Q: What does an independent-particle absorption spectrum (r2SCAN, shifted to HSE06's gap) give for rhombohedral NbTaLi₂O₆ (space group R3)?
A: The calculated optical absorption edge minus bandgap is 0.07 eV, the birefringence at 589 nm is 0.059 and the n at 589 nm is 2.17.

Q: What does an independent-particle absorption spectrum (r2SCAN, shifted to HSE06's gap) give for monoclinic Al₃Zn₂SiAsTe₇ (space group Pm) (gap: HSE06, wavelength: 193, thickness: 500)?
A: The calculated optical absorption edge minus bandgap is 0.47 eV, the n at 193 nm is 1.66 and the birefringence at 193 nm is 0.021.

Q: What does an independent-particle absorption spectrum (r2SCAN, shifted to G0W0's gap) give for orthorhombic NbMg₆O₈ (space group Cmmm)?
A: The calculated optical absorption edge minus bandgap is 2.19 eV, the birefringence at 589 nm is 0.272 and the n at 589 nm is 1.87.

Task: estimate the an independent-particle absorption spectrum (r2SCAN+rVV10, shifted to HSE06's gap) result for monoclinic AlInTe₂I₂ (space group Pc).
Answer: calculated optical absorption edge minus bandgap 0.21 eV, birefringence at 589 nm 0.071 and n at 589 nm 2.69

Q: What does r2SCAN give for monoclinic RhSiTe (space group P2₁/c) (gap: own, wavelength: 2000, thickness: 500)?
A: The calculated optical absorption edge minus bandgap is 0.31 eV, the calculated EP at the smallest direct gap is 1.74 eV, the n at 2000 nm is 4.31 and the birefringence at 2000 nm is 0.522.

Task: estimate the an independent-particle absorption spectrum (r2SCAN, shifted to HSE06's gap) result for Rb3ReO5 (space group P-1) (gap: HSE06, wavelength: 589, thickness: 500).
Answer: calculated optical absorption edge minus bandgap 0.01 eV, n at 589 nm 1.79 and birefringence at 589 nm 0.094

Q: What does an independent-particle absorption spectrum (r2SCAN, shifted to HSE06+D3's gap) give for HgCd4Te5 (space group R3m)?
A: The calculated optical absorption edge minus bandgap is 0.05 eV.

Q: What does an independent-particle absorption spectrum (r2SCAN, shifted to HSE06's gap) give for monoclinic Al₆Au₅HgMg₁₁LiO₂₄ (space group P2/m)?
A: The calculated optical absorption edge minus bandgap is 0.57 eV, the birefringence at 589 nm is 0.505 and the n at 589 nm is 2.44.

Task: estimate the an independent-particle absorption spectrum (r2SCAN, shifted to HSE06's gap) result for trigonal GaPHI (space group P3m1).
Answer: calculated optical absorption edge minus bandgap 1.31 eV, birefringence at 589 nm 0.040 and n at 589 nm 2.56

Q: What does an independent-particle absorption spectrum (r2SCAN, shifted to HSE06's gap) give for SrHgB2O5 (space group P-1) (gap: HSE06, wavelength: 589, thickness: 500)?
A: The calculated optical absorption edge minus bandgap is 0.75 eV, the n at 589 nm is 1.77 and the birefringence at 589 nm is 0.207.

Q: What does an independent-particle absorption spectrum (r2SCAN+rVV10, shifted to HSE06's gap) give for monoclinic In₈Te₁₂S₃ (space group C2/c)?
A: The calculated optical absorption edge minus bandgap is 0.01 eV, the birefringence at 589 nm is 2.061 and the n at 589 nm is 3.67.

Task: estimate the an independent-particle absorption spectrum (r2SCAN, shifted to G0W0's gap) result for LiCa3Mg5P5S (space group P3m1).
Answer: calculated optical absorption edge minus bandgap 0.91 eV, birefringence at 589 nm 0.036 and n at 589 nm 2.57

Q: What does an independent-particle absorption spectrum (r2SCAN, shifted to HSE06's gap) give for rhombohedral InS₉ (space group R3̄) (gap: HSE06, wavelength: 589, thickness: 500)?
A: The calculated optical absorption edge minus bandgap is 0.26 eV, the n at 589 nm is 2.89 and the birefringence at 589 nm is 0.228.

Q: What does an independent-particle absorption spectrum (r2SCAN+rVV10, shifted to HSE06's gap) give for triclinic Ge₅As₄P₂₅ (space group P1̄) (gap: HSE06, wavelength: 589, thickness: 500)?
A: The calculated optical absorption edge minus bandgap is 0.06 eV, the n at 589 nm is 3.66 and the birefringence at 589 nm is 0.373.

Task: estimate the an independent-particle absorption spectrum (r2SCAN, shifted to HSE06's gap) result for Hg2WO4 (space group Pc).
Answer: calculated optical absorption edge minus bandgap 0.55 eV, birefringence at 589 nm 0.541 and n at 589 nm 2.50

Q: What does an independent-particle absorption spectrum (r2SCAN, shifted to G0W0's gap) give for trigonal Mg₁₂LuLiSe₁₃S (space group P3m1) (gap: G0W0, wavelength: 589, thickness: 500)?
A: The calculated optical absorption edge minus bandgap is 0.90 eV, the n at 589 nm is 2.38 and the birefringence at 589 nm is 0.020.